PBEsol on HSE06 geometries gives the N_B defect in hexagonal BN (at the experimental lattice constants, -1 charge state, spin-1/2, near-Cs symmetry) (remark: a lower, rearranged state exists) a net spin on all the B atoms of 0.20 electrons and a net spin on all the N atoms of 0.80 electrons.